Computed values

isolated slab with 6 metal-atom layers built from bulk P21/c Hf0.5Zr0.5O2 in the (-111) orientation, Hf and Zr in alternate planes, with 2 H2O taken up on each face, doped with 1 Ti for Hf per 44 Å² cell, dopants in the second cation layer at the face with the higher vacuum level before doping
functional: PBEsol on r2SCAN+rVV10 geometries
remark: not checked against measurements
solution energy with chemical potentials set by rutile TiO2 and m-HfO2: 0.299 eV per Ti